With MACE-MPA-0+D3(BJ) (machine-learned potential), we obtain for Mg$_{2}$Cd$_{4}$Se$_{3}$Te$_{3}$ (P3m1) (-0.8% strain applied along the [11-20] axis) a V/N of 31 Å³ per atom.